| compound | symmetry | case | method | remark | substitution energy E_sub [eV] |
|---|---|---|---|---|---|
| In3AlAsSb3 | Pmm2 | germanium replacing aluminum, 1 out of 4 | HSE | doubtful: it includes the strain energy of another functional's geometry | 1.48 |
| lithium niobate-type magnesium titanate | - | arsenic replacing titanium, 1 out of 8 | rMS-RPBEl | doubtful: it includes the strain energy of another functional's geometry | 6.66 |
| La2AgCu3Al4 | P-4m2 | platinum replacing silver, 1 out of 4 | PET-OMat-S (machine-learned potential) | - | -1.81 |
| In5As2Sb3 | Cm | selenium replacing antimony (site 2 of 3), 1 out of 9 | GGA-PBEsol | doubtful | -0.60 |
| Ca2LaAl9 | R-3m | hafnium replacing calcium, 1 out of 8 | optPBE-vdW | doubtful: it includes the strain energy of another functional's geometry | 0.68 |
| CaLaSe2 | I41/amd | bromine replacing selenium, 1 out of 16 | r2SCAN+SOC | doubtful: it includes the strain energy of another functional's geometry | 1.31 |
| TiMoSi | P31m | niobium replacing titanium, 1 out of 9 | LDA | doubtful: it includes the strain energy of another functional's geometry | 0.15 |
| Cr3Si-type trimolybdenum silicide | - | rhodium replacing molybdenum, 1 out of 24 | r²SCAN | - | 0.75 |
| Sc4PAsSb2 | P2/m | selenium replacing arsenic, 1 out of 4 | PET-MAD-S 1.6 (machine-learned potential) | - | -0.79 |
| In2Al4As3Sb3 | P1 | Sn substituting for As (next to 3 Al and 1 In), 1 in 6 | SevenNet-0 (machine-learned potential) | - | 1.06 |
| LaPtBN | P4/nmm | zirconium replacing lanthanum, 1 out of 8 | HSE | - | 1.23 |
| AuCu4In | F-43m | cadmium replacing indium, 1 out of 4 | GGA-PBEsol | - | 0.14 |